Simulation summary

Cs₄MgBi₂ [R-3m]; r2SCAN+rVV10; magnetic moment 0.0 Bohr magnetons per atom
Cs₃Pd₃Tl₄ [R-3m]; r²SCAN; ΔEf 0.0 eV per atom
TlLaMnO₄ [P4/nmm], double counting: following, kelvin: 600; PBEsol+DMFT at 600 K, paramagnetic; PM-phase electronic gap within DMFT 1.3 eV; max. long-lived local moment mz (DMFT, PM phase) 2.9 μ_B; maximum root-mean-square z component of the instantaneous local moment in DMFT 3.08 μ_B
LiDy₃Rh₃ [R-3]; GGA-PBE; ΔEf -0.7 eV per atom
CdZnTe₂ [R3m]; HSE; calculated bandgap 1.7 eV
SrMnCl4 [P2/c]; r2SCAN+U; magnetic moment 0.0 Bohr magnetons per atom
α-tantalum hemicarbide [P-3m1]; r²SCAN; magnetic moment 0.0 Bohr magnetons per atom
LiMnRuBr₆ [C2]; PBEsol+DMFT at 600 K; magnetic-ion contribution to the states at the poorer edge of that gap 78 %